First-principles data

| Formula | Space group | Case | Theory | Remark | Result |
|---|---|---|---|---|---|
| MgSiO3 with an amorphous structure | - | reaction Si-O + NH3 → Si-NH2 + H-O of one molecule with one Si-O bond, lowest found in a search over such bonds | r2SCAN+rVV10 | this method missed its lab check on reaction energies; a learned potential made the glass; the search is unsure in glasses with a metal; the attacked bond doesn't fully break | overall reaction energy from the free gas molecule and guest-free glass to the product (negative if downhill) -0.15 eV |
| hafnium | P63/mmc | substitutional Nb solute on the Hf site at the (0001) deformation fault (I2) | r²SCAN | - | nearest-neighbour distance of Nb at the site closest to the fault plane 3.118 angstrom; shortest bond length of Nb in the bulk-like region away from the fault 3.097 angstrom; defect relaxation volume away from the fault, in the bulk-like region -4.1 Å3 |